First-principles data

crystal  symmetry  case  theory  mean atomic volume [Å³ per atom]
trigonal Nb2C  P-3m1  [0001] axis strained uniaxially by -2.4%  MS1  13.8
tetragonal Ti4TaCo3  P4/mmm  -  SG4  13.8